Calculated properties

monoclinic Sr₂SO₅ (C2) by GGA-PBEsol (remark: doubtful: the cell and its end members may not have kept one structure) -> formation energy referenced to the Aea2 phases of SrS₃ and SrO₃ -283.0 meV per atom